According to GGA-PBEsol, orthorhombic ordered Ag5Si0.5Ge0.5 in Imm2 has a density of states N(E) averaged over approximately EF ± 0.4 eV of 0.325 states/eV per atom, a highest zone-center phonon frequency of the computed cell of 189.8 cm-1 and a mixing energy relative to Ag5Si and Ag5Ge in the P-62m structure of 0.627 meV/atom.
According to PET-OMAD-S (machine-learned potential), SrVNO2 in P4mm has a bulk modulus B of 102 GPa.
According to DFT-LDA, GaBP2 in P-4m2 (at 4 GPa) has a cell volume per atom of 14.9 Å^3/atom.
According to r²SCAN, RhPt in Pm-3m has a density of states N(E) averaged over approximately EF ± 0.2 eV of 1.465 states/eV per atom, a Fermi-surface average of vF of 3.873 10⁵ m/s, an intraband plasma frequency ωp (isotropic average) of 8.031 eV and a product of resistivity and electron mean free path, averaged over directions of 4.757 10⁻¹⁶ Ω m².